Calculated properties

## a bilayer of GaSe-type GaInS2 (S-In-Ga-S from the bottom) on HfSe2 in AbC AccA stacking, sites lettered from the bottom, anions in capitals, strained to a common lattice
optB86b-vdW results
remark: not checked against measurements
change in electrostatic potential from the bottom vacuum to the top vacuum: 327.2 mV
frequency of the shearing vibration between rigid layers: 14.4 cm⁻¹
interlayer breathing mode of rigid layers: 28.5 cm⁻¹

## ZrSSe/SnSe2 van der Waals bilayer in AbC CbA stacking, upper ZrSSe layer with Se facing SnSe2, S facing vacuum and Zr in between, bottom-up stacking notation, uppercase anions, strained into a commensurate 1×1 cell
rev-vdW-DF2 results
remark: not checked against measurements
change in electrostatic potential from the bottom vacuum to the top vacuum: -16.2 mV

## bilayer of CdI2-type ZnBr2 on SnSe2 in parallel AbC BcA stacking (sites lettered from the bottom), bottom-up stacking notation, uppercase anions, strained into a commensurate 1×1 cell
rev-vdW-DF2 results
remark: not checked against measurements
change in electrostatic potential from the bottom vacuum to the top vacuum: 99.9 mV
frequency of the shearing vibration between rigid layers: 12.4 cm⁻¹
interlayer breathing mode of rigid layers: 26.7 cm⁻¹

## AbC AcB-stacked antiparallel heterobilayer of CdCl2 on ZrSe2, bottom-up stacking notation, uppercase anions, strained into a commensurate 1×1 cell
optB86b-vdW results
remark: not checked against measurements
change in electrostatic potential from the bottom vacuum to the top vacuum: 67.5 mV
frequency of the shearing vibration between rigid layers: 15.9 cm⁻¹
interlayer breathing mode of rigid layers: 31.7 cm⁻¹

## ZrSSe/SnS2 heterobilayer (top/bottom) in AbC/AcB stacking, upper layer Se-Zr-S bottom to top, bottom-up stacking notation, uppercase anions, strained into a commensurate 1×1 cell
HSE06-D3(BJ) on r²SCAN+rVV10 geometries results
remark: not checked against measurements
change in electrostatic potential from the bottom vacuum to the top vacuum: 96.0 mV

## R-type (parallel) bilayer GaSe with the stacking sequence AbbA BccB, under 8 GPa of vertical compressive stress, atomic planes lettered upward, capitals mark anions
optB86b-vdW results
remark: not checked against measurements
change in electrostatic potential from the bottom vacuum to the top vacuum: -61.8 mV
frequency of the shearing vibration between rigid layers: 32.0 cm⁻¹
interlayer breathing mode of rigid layers: 56.5 cm⁻¹
interlayer electrostatic potential difference (top minus bottom, averaged over each layer's atoms): -63.6 mV

## bilayer of H-MoSTe (S-Mo-Te from the bottom) in AbA BaB stacking, registry given bottom first, anions in caps
optB86b-vdW results
remark: not checked against measurements; rough, as the gap is nearly or fully closed
change in electrostatic potential from the bottom vacuum to the top vacuum: 2569.4 mV
frequency of the shearing vibration between rigid layers: 18.3 cm⁻¹
interlayer breathing mode of rigid layers: 31.5 cm⁻¹

## a bilayer of HfSSe (Se-Hf-S from the bottom) on GaSe in AbbA CbA stacking, sites lettered from the bottom, anions in capitals, strained to a common lattice
rev-vdW-DF2 results
remark: not checked against measurements
change in electrostatic potential from the bottom vacuum to the top vacuum: -13.3 mV
frequency of the shearing vibration between rigid layers: 15.1 cm⁻¹
interlayer breathing mode of rigid layers: 26.8 cm⁻¹

## AbC BaC-stacked antiparallel heterobilayer of CdI2-type ZnBr2 (top) and SnS2 (bottom), bottom-up stacking notation, uppercase anions, strained into a commensurate 1×1 cell
optB86b-vdW results
remark: not checked against measurements
change in electrostatic potential from the bottom vacuum to the top vacuum: 113.4 mV
frequency of the shearing vibration between rigid layers: 15.7 cm⁻¹
interlayer breathing mode of rigid layers: 30.6 cm⁻¹

## bilayer of GaSe-type Ga2SSe (Se-Ga-Ga-S from the bottom) on GaS in AbbA CbbC stacking, bottom-up stacking notation, uppercase anions, strained into a commensurate 1×1 cell
optB86b-vdW results
remark: not checked against measurements
change in electrostatic potential from the bottom vacuum to the top vacuum: -236.6 mV
frequency of the shearing vibration between rigid layers: 14.8 cm⁻¹
interlayer breathing mode of rigid layers: 27.4 cm⁻¹

## SnSSe/SnSe2 heterobilayer (top/bottom) in AbC/CaB stacking, upper layer S-Sn-Se bottom to top, bottom-up stacking notation, uppercase anions, strained into a commensurate 1×1 cell
HSE06-D3(BJ) on r²SCAN+rVV10 geometries results
remark: not checked against measurements
change in electrostatic potential from the bottom vacuum to the top vacuum: 336.4 mV

## bilayer of BiTeCl (Te-Bi-Cl from the bottom) midway between AbC AcB and AbC BaC stacking, registry given bottom first, anions in caps
optB86b-vdW results
remark: not checked against measurements
change in electrostatic potential from the bottom vacuum to the top vacuum: -1966.4 mV

## a 4-layer stack of WSi2N4 in AbBcBbA CaAbAaC AbBcBbA BcCaCcB stacking, sites lettered from the bottom, anions in capitals
HSE06-D3(BJ) on r²SCAN+rVV10 geometries results
remark: not checked against measurements
change in electrostatic potential from the bottom vacuum to the top vacuum: 129.7 mV
out-of-plane polarization P_2D (positive upward): 1.148 pC/m

## bilayer of GaSe-type GaInSe2 (Se-Ga-In-Se from the bottom) in AbbA BaaB stacking, registry given bottom first, anions in caps
rev-vdW-DF2 results
remark: not checked against measurements
change in electrostatic potential from the bottom vacuum to the top vacuum: -374.2 mV
frequency of the shearing vibration between rigid layers: 11.8 cm⁻¹
interlayer breathing mode of rigid layers: 24.5 cm⁻¹

## parallel bilayer of GaSe-type AlSe on GaSe in AbbA BccB stacking, bottom-up stacking notation, uppercase anions, strained into a commensurate 1×1 cell
rev-vdW-DF2 results
remark: not checked against measurements
change in electrostatic potential from the bottom vacuum to the top vacuum: 23.3 mV
frequency of the shearing vibration between rigid layers: 14.1 cm⁻¹
interlayer breathing mode of rigid layers: 27.4 cm⁻¹

## an antiparallel bilayer of CdI2-type ZnBr2 on ZrSe2 midway between AbC AcB and AbC BaC stacking, sites lettered from the bottom, anions in capitals, strained to a common lattice
HSE06-D3(BJ) on r²SCAN+rVV10 geometries results
remark: not checked against measurements
change in electrostatic potential from the bottom vacuum to the top vacuum: 72.3 mV